DFT results

MgCrO4 in Cmcm, (011) surface, no spin by DFT (r2SCAN) -> ionization potential 7.84 eV
orthorhombic zinc silicon nitride in Pna2_1, #33, (110) face by DFT (r2SCAN) -> ionization potential 5.03 eV
Cd2ZnO3 in Imm2, (100) surface by DFT (r2SCAN) -> ionization potential 5.75 eV
orthorhombic magnesium germanium nitride, (100) face by DFT (PBEsol) -> ionization potential 4.89 eV
Zr3O3N2 in Cmcm, #63, (110) face by DFT (r2SCAN) -> ionization potential 5.55 eV
Ag2ZnSiS4 in Pc, #7, (010) face by DFT (r2SCAN) -> ionization potential 6.11 eV
AgZnInTe3 in C2221, (310) surface by r²SCAN+rVV10 -> ionization potential 5.33 eV
AgZnGaTe3 in C222_1, #20, (101) face by r²SCAN+rVV10 -> ionization potential 5.40 eV